Computed values

B3LYP-D4/C-PCM with no outer waters run on [Ni(C4H5NO4)(H2O)3] in aqueous solution, octahedral, triplet, ligand bound by 1 amine N and 2 carboxyl O; ligand, in any protonation state: L-aspartate finished: r(O–H) for the most positive H = 0.971 Å, zero-point vibrational energy = 459.3 kJ mol⁻¹, number of atoms directly bonded to the nickel atom = 6
B3LYP-D4/C-PCM with no outer waters run on aqueous [Fe(C2O4)(H2O)4]⁺ ion, octahedral, sextet, ligand bound by 2 carboxyl O; ligand, in any protonation state: oxalate finished: r(O–H) for the most positive H = 0.973 Å, zero-point vibrational energy = 328.5 kJ mol⁻¹, number of atoms directly bonded to the iron atom = 6
B3LYP-D4/C-PCM with no outer waters run on SbCl2(OH)4⁻ (aq), oct., spin mult. 1 finished: r(O–H) for the most positive H = 0.971 Å, zero-point vibrational energy = 144.3 kJ mol⁻¹, number of atoms directly bonded to the antimony atom = 6
B3LYP-D4/C-PCM with no outer waters run on aqueous [Fe(C7H6N2)(OH)(H2O)4]²⁺ ion, octahedral, sextet, ligand bound by 1 ring N, protonated at ring N; ligand, in any protonation state: benzimidazole finished: r(O–H) for the most positive H = 0.972 Å, zero-point vibrational energy = 611.0 kJ mol⁻¹, number of atoms directly bonded to the iron atom = 6
B3LYP-D4/C-PCM with no outer waters run on [Sr(C3H2O4)(H2O)6] in aqueous solution, square antiprismatic, singlet, ligand bound by 2 carboxyl O; ligand, in any protonation state: malonate finished: r(O–H) for the most positive H = 0.969 Å, zero-point vibrational energy = 510.0 kJ mol⁻¹, number of atoms directly bonded to the strontium atom = 8
B3LYP-D4/C-PCM with no outer waters run on aqueous [Al(C5HF6O2)(H2O)4]²⁺ ion, octahedral, singlet, ligand bound by 2 carbonyl O; ligand, in any protonation state: hexafluoroacetylacetonate finished: r(O–H) for the most positive H = 0.973 Å, zero-point vibrational energy = 443.5 kJ mol⁻¹, number of atoms directly bonded to the aluminum atom = 6
B3LYP-D4/C-PCM with no outer waters run on aqueous [In(C4H5NO4)(H2O)3]⁺ ion, octahedral, singlet, ligand bound by 1 amine N and 2 carboxyl O; ligand, in any protonation state: L-aspartate finished: r(O–H) for the most positive H = 0.974 Å, zero-point vibrational energy = 462.1 kJ mol⁻¹, number of atoms directly bonded to the indium atom = 6
B3LYP-D4/C-PCM with no outer waters run on aqueous [Ni(C3H4N2)(H2O)5]²⁺ ion, octahedral, triplet, ligand bound by 1 ring N, protonated at ring N; ligand, in any protonation state: pyrazole finished: r(O–H) for the most positive H = 0.971 Å, zero-point vibrational energy = 516.0 kJ mol⁻¹, number of atoms directly bonded to the nickel atom = 6
B3LYP-D4/C-PCM with no outer waters run on [VO(OH)3] in aqueous solution, tetrahedral, S = 0 finished: r(O–H) for the most positive H = 0.973 Å, zero-point vibrational energy = 111.6 kJ mol⁻¹, number of atoms directly bonded to the vanadium atom = 4
B3LYP-D4/C-PCM with no outer waters run on [In(C7H6N2)(H2O)5]³⁺ in aqueous solution, octahedral, singlet, ligand bound by 1 ring N, protonated at ring N; ligand, in any protonation state: benzimidazole finished: r(O–H) for the most positive H = 0.974 Å, zero-point vibrational energy = 644.8 kJ mol⁻¹, number of atoms directly bonded to the indium atom = 6
B3LYP-D4/C-PCM with no outer waters run on [Ir(NH3)(H2O)5]³⁺ in aqueous solution, oct., spin mult. 1 finished: r(O–H) for the most positive H = 0.976 Å, zero-point vibrational energy = 448.5 kJ mol⁻¹, number of atoms directly bonded to the iridium atom = 6
B3LYP-D4/C-PCM with no outer waters run on aqueous [Pt(NH3)2(OH)(H2O)]⁺ ion, square planar, spin multiplicity 1 finished: r(O–H) for the most positive H = 0.974 Å, zero-point vibrational energy = 307.6 kJ mol⁻¹, number of atoms directly bonded to the platinum atom = 4